Computed values

HSE06 gives a missing oxygen atom near the interface of o-Hf0.5Zr0.5O2(100) on a-SiO2 (0.7 Å into the orthorhombic Hf0.5Zr0.5O2 from interface 1, total charge 0, reaction: the O vacancy + H2 → 2 H on its cations) (remark: one path at one site in one model; the H2 is bound to the site; not checked against measurements) an energy change from the isolated neutral site and gaseous H2 to the final state of -1.31 eV.
harmonic transition-state theory on r²SCAN+rVV10//rev-vdW-DF2 predicts that C–H bond cleavage in chemisorbed CH, leaving C and H adatoms on Ir(211) (remark: the same calculation in rev-vdW-DF2 missed its lab check on barriers) has a base-10 logarithm of the forward reaction rate constant in s⁻¹ at 200 °C of 4.9, a base-10 logarithm of the forward reaction rate constant in s⁻¹ at 300 °C of 6.4, a base-10 logarithm of the forward reaction rate constant in s⁻¹ at 400 °C of 7.5 and a lg(k_rev/s⁻¹) at 300 °C, site-normalised, unit coverages of 4.9.
RPBE+D4 predicts that S substituting for Cu at the coincidence interface of Al-terminated θ-CuAl2(001) with two sheets of graphene (a single solute atom per 1.08 nm², 3:20 in-plane cell ratio, misoriented by 15°, graphene strained 3.5%/-0.4%) (remark: not checked against measurements; an idealized interface, with no sites tried inside the graphene; the solute relaxes over 1 Å off that site) has an E_seg,min (from a substitutional site in bulk CuAl2, negative if bound) of -2.12 eV.
PBEsol ΔSCF on r²SCAN+rVV10 geometries gives a C atom (bonded to 3 H and C; 3.4 Å above the adsorbate-free surface's top heavy atom) of intact adsorbed AlEt3 on bare C54-TiSi2(001) (coverage 0.64 per nm²) (remark: not checked against measurements; the thin slab distorts; the surface is metastable, as it has a lower form) a core-level C 1s binding-energy shift (relative to C bonded to 3 H and C in gaseous AlEt3, after adding the adsorbate-free surface's work function) of -1.50 eV.
B2GP-PLYP-D3(BJ)//ωB97X-D3(BJ) predicts that the reaction Ta(SH)4(g) → Ta(SH)3(g) + SH(g) (remark: not checked against measurements; a ground state's spin is unsure) has a bond cleavage energy at 0 K of 3.76 eV.
ωB97X-D3(BJ) gives the gas-phase reaction MoO2Br2 + Si(CH3)(OSiH3)3 → MoO2(CH3)Br + SiBr(OSiH3)3 (second reactant: a molecular model of a methyl; surface modeled: a low-k organosilicate) a ΔS of reaction at 1 bar and 298 K of 24.8 J/(mol K) and a change in zero-point energy on reaction of -4.0 kJ/mol.
HSE06 (partly with r²SCAN force constants) + T-matrix and Boltzmann transport gives C on the O site in m-hafnium dioxide (three-coordinate oxygen site, charge state -2, defect density 1 × 10^20 cm^-3, without electron-phonon scattering, orientationally averaged) (remark: the same calculation in r2SCAN missed its lab check on dopants that give free carriers; the defect's scattering is probably a little low; the host's anharmonic force constants fit less well than usual) a κph at room temperature for a 20 nm phonon-boundary scattering length of 4.77 W/m·K, a κph at room temperature for a 100 nm phonon-boundary scattering length of 7.08 W/m·K and a κph at room temperature for a 1000 nm phonon-boundary scattering length of 9.70 W/m·K.
PBE0-D3(BJ)/SMD//B3LYP-D4 predicts that the aqueous cleavage of the Si-O bond of Si(OPO(OH)2)(OSiH3)2-OSiH3 (a cluster model of SiO2) by water (helped by H3PO4) (3 extra explicit H2O, [etchant] = 1 M, associative alternative to the lowest pathway found) (remark: this method missed its lab check) has a Gibbs free energy barrier at 25 °C (largest rise from the reactants or any preceding minimum) of 55.2 kJ/mol.
r²SCAN-D4//ωB97X-D3(BJ) gives the Cl⁻ + Os channel in DEA to gaseous OsCl (remark: not checked against measurements; includes a large, rough spin-orbit shift) a thermochemical reaction threshold ΔE(0 K) of 0.39 eV.
r²SCAN predicts that an unsupported (111) film with a thickness of 0.61 nm, made of cubic cobalt disilicide in Fm-3m, cubic (6 atomic planes, both surfaces ending in Si 0.77 Å above the adjacent Co plane as cut, ordered Cl overlayer adsorbed on the upper surface at 8.2 atoms nm⁻², current in the [10-1] direction at 300 K, from atomic-sphere projections) has a ballistic conductance fraction on the Cl adatoms of 1.5 %, a G_layer/G_total (ballistic, layer 1 from the top, Si) of 4.9 %, a G_layer/G_total (ballistic, layer 2 from the top, Co) of 25.3 %, a G_layer/G_total (ballistic, layer 3 from the top, Si) of 3.8 %, a G_layer/G_total (ballistic, layer 4 from the top, Si) of 6.2 % and a G_layer/G_total (ballistic, layer 5 from the top, Co) of 49.8 %.
harmonic transition-state theory on optB88-vdW//rev-vdW-DF2 gives AlHCl* → AlH* + Cl* on Al/Sc-terminated Al3Sc(111) (remark: the same calculation in rev-vdW-DF2 missed its lab check on barriers) a base-10 logarithm of the forward reaction rate constant in s⁻¹ at 200 °C of 9.9, a base-10 logarithm of the forward reaction rate constant in s⁻¹ at 300 °C of 10.4, a base-10 logarithm of the forward reaction rate constant in s⁻¹ at 400 °C of 10.8 and a lg(k_rev/s⁻¹) at 300 °C, site-normalised, unit coverages of 10.8.
r²SCAN + T-matrix and Boltzmann transport predicts that a Zn interstitial in diamond-cubic germanium in Fd-3m, cubic (neutral defects at 1e20 cm⁻³) (remark: this method missed its lab check; sensitive to a small gap between the defect's levels) has an average phonon-defect scattering rate at 0.5 THz due to force-constant changes only of 0.040 ns⁻¹, an average phonon-defect scattering rate at 1 THz due to force-constant changes only of 0.66 ns⁻¹, an average phonon-defect scattering rate at 1.5 THz due to force-constant changes only of 6.7 ns⁻¹, an average phonon-defect scattering rate at 2 THz due to force-constant changes only of 72 ns⁻¹, an average phonon-defect scattering rate at 3 THz due to force-constant changes only of 33 ns⁻¹ and an average phonon-defect scattering rate at 4 THz due to force-constant changes only of 30 ns⁻¹.
RPBE-D3//r²SCAN+rVV10 gives AlMe2Cl adsorbed on hydroxylated anatase TiO2(001), with 4.7 terminal OH per nm² (coverage 0.78 per nm², intact) (remark: not checked against measurements; the real surface's reconstruction is left out; counts from the monomer, though the vapour can be largely dimers; at best metastable, as a reacted form is lower in r2SCAN+rVV10) an adsorption energy (negative if bound) of -1.45 eV.
CCSD(T)//ωB97X-D3(BJ) predicts that gaseous CFCl2 (name: dichlorofluoromethyl radical) (remark: not checked against measurements) has a vertical IP of 9.19 eV, an EA (vertical) of 0.66 eV and an anion vertical electron detachment energy (VEDE) of 3.34 eV.
RPBE//r²SCAN+rVV10 gives the reaction Al(NMe2)2* + F* → Al vacancy + AlF(NMe2)2(g) at a top Al atom (originally bonded to 3 F and 3 O) on F-terminated α-Al2O3(0001) (10.2 F/nm²) (on a reconstructed surface, cell area 1.37 nm²) (remark: not checked against measurements; the starting site has a lower form; the surface has many rebuilt forms, and lower ones may exist) an E_des(etch product) of 3.33 eV.
harmonic transition-state theory on optB88-vdW//rev-vdW-DF2 predicts that the reaction Al(CH3)Cl2* → AlCl2* + CH3* on Al-terminated θ-CuAl2(001) (remark: the same calculation in rev-vdW-DF2 missed its lab check on barriers) has a base-10 logarithm of the forward reaction rate constant in s⁻¹ at 200 °C of 4.0, a base-10 logarithm of the forward reaction rate constant in s⁻¹ at 300 °C of 5.4, a base-10 logarithm of the forward reaction rate constant in s⁻¹ at 400 °C of 6.4, a lg(k_rev/s⁻¹) at 300 °C, site-normalised, unit coverages of 6.4 and a log10 of the probability of reaction per surface impingement from the gas at 300 °C of 0.0.